First-principles data

compound	case	theory	remark	energy of the adsorbed products relative to the separated reactants, with surface annealing [eV]
pristine Ru(0001)	reaction Ru(dmpd)2 → C14H21Ru* + H* (by C-H scission; Ru(dmpd)2 = bis(2,4-dimethylpentadienyl)ruthenium), simulation cell cross-section 1.01 nm²	RPBE//r2SCAN+rVV10	not checked against measurements	-0.18